Computed values

1. PtIr (space group Pm-3m, No. 221): DFT-PBEsol (remark: doubtful: the cell is unstable against strain in DFT) elastic constant C11 77.44 GPa, elastic constant C12 434.4 GPa, elastic constant C44 216.2 GPa